{"formula": "Ti4InSbN2", "sg": "P-6m2, No. 187", "case": "neutral native N interstitial (N_i), 32-atom supercell", "xc": "GGA-PBEsol", "DOS within ~0.4 eV of EF [states/eV per atom]": 0.548}